Calculated properties

Task: estimate the transition-state theory with Eckart tunneling on PBE0-D3(BJ)//ωB97X-D3(BJ) result for the gas-phase oxidative addition Mo(EtCp)2 + CH4 → MoH(EtCp)2(CH3) (remark: the same calculation in ωB97M-V missed its lab check on rates; needs a change of spin, so may be far slower; another path, which needs no crossing of spins, may set the rate; may be far slower at low pressure).
Answer: base-10 logarithm of the bimolecular rate constant in cm³ molecule⁻¹ s⁻¹ for the singlet path at 100 °C in the high-pressure limit -22.6, base-10 logarithm of the bimolecular rate constant in cm³ molecule⁻¹ s⁻¹ for the singlet path at 200 °C in the high-pressure limit -20.9, base-10 logarithm of the bimolecular rate constant in cm³ molecule⁻¹ s⁻¹ for the singlet path at 300 °C in the high-pressure limit -19.7 and base-10 logarithm of the bimolecular rate constant in cm³ molecule⁻¹ s⁻¹ for the singlet path at 400 °C in the high-pressure limit -18.8

Task: estimate the transition-state theory with Eckart tunneling on CCSD(T)//ωB97X-D3(BJ) result for the gas-phase oxidative addition IrH(CO)3 + CH3CH2I → IrH(C2H5)I(CO)3 (remark: the same calculation in ωB97M-V missed its lab check on rates; may be far slower at low pressure; backside and radical paths weren't searched; its basis overbinds saddles with such heavy atoms, so the barrier is probably too low).
Answer: log10 of the high-pressure-limit rate constant (cm³ molecule⁻¹ s⁻¹) at 100 °C -29.7, log10 of the high-pressure-limit rate constant (cm³ molecule⁻¹ s⁻¹) at 200 °C -26.7, log10 of the high-pressure-limit rate constant (cm³ molecule⁻¹ s⁻¹) at 300 °C -24.7 and log10 of the high-pressure-limit rate constant (cm³ molecule⁻¹ s⁻¹) at 400 °C -23.3

Task: estimate the transition-state theory with Eckart tunneling on PW6B95-D3(BJ)//ωB97X-D3(BJ) result for the gas-phase protolysis Sn(OH)3Cl + H2O → Sn(OH)4 + HCl (remark: the same calculation in ωB97M-V missed its lab check on rates).
Answer: log10 of the high-pressure-limit rate constant (cm³ molecule⁻¹ s⁻¹) at 100 °C -20.4, log10 of the high-pressure-limit rate constant (cm³ molecule⁻¹ s⁻¹) at 200 °C -19.1, log10 of the high-pressure-limit rate constant (cm³ molecule⁻¹ s⁻¹) at 300 °C -18.3 and log10 of the high-pressure-limit rate constant (cm³ molecule⁻¹ s⁻¹) at 400 °C -17.6

Task: estimate the transition-state theory with Eckart tunneling on PW6B95-D3(BJ)//ωB97X-D3(BJ) result for gas-phase N2H4 activation by RhH(CO)3 through oxidative addition to yield RhH(NH2)2(CO)3 (remark: the same calculation in ωB97M-V missed its lab check on rates; spin-contaminated; may be far slower at low pressure).
Answer: log10 of the high-pressure-limit rate constant (cm³ molecule⁻¹ s⁻¹) at 100 °C -43.1, log10 of the high-pressure-limit rate constant (cm³ molecule⁻¹ s⁻¹) at 200 °C -36.7, log10 of the high-pressure-limit rate constant (cm³ molecule⁻¹ s⁻¹) at 300 °C -32.5 and log10 of the high-pressure-limit rate constant (cm³ molecule⁻¹ s⁻¹) at 400 °C -29.5